* baddeleyite-type hafnium(IV) oxide, V_O–V_Hf, at the O site with 3 Hf neighbors (average distance 2.08 Å), spin moment 1 μB in the +1 charge state and 0 μB in the 0 charge state: HSE06 (remark: such energies were too low in their lab check) vertical emission energy if radiative (electron capture at charge +1) 2.64 eV
* monoclinic zirconium(IV) oxide, As_O, on O bonded to 3 Zr at 2.09 Å on average, magnetization 0 μB per cell at charge +5 and 1 μB per cell at charge +4, not the lowest-energy form at charge +4: HSE06 (remark: it has rearranged away from the named sites; one charge is never the lowest (negative U); the host also self-traps holes; such energies were too low in their lab check) vertical emission energy if radiative (hole capture at charge +4) 1.97 eV, vertical photoionization energy (hole release from charge +5) 3.99 eV
* α-aluminum(III) oxide (No. 167), Pt_i, net magnetization 1 μB (q = -1), 0 μB (q = -2), metastable geometry for q = -1: HSE06 (remark: one charge is never the lowest (negative U); such energies were too low in their lab check) vertical emission energy if radiative (electron capture at charge -1) 1.18 eV, vertical photoionization energy (electron release from charge -2) 5.44 eV, vertical emission energy if radiative (hole capture at charge -2) 2.67 eV, vertical photoionization energy (hole release from charge -1) 6.93 eV
* 4H-SiC (P63mc), Si on C's site next to interstitial H, on the hexagonal site of C, net spin 1 μB at charge 0 and 0 μB at charge -1, in a metastable form at charge -1: r2SCAN (remark: one charge is never the lowest (negative U); such energies were too low in their lab check) vertical emission energy if radiative (electron capture at charge 0) 0.40 eV, vertical photoionization energy (electron release from charge -1) 1.93 eV, vertical emission energy if radiative (hole capture at charge -1) 0.68 eV, vertical photoionization energy (hole release from charge 0) 2.20 eV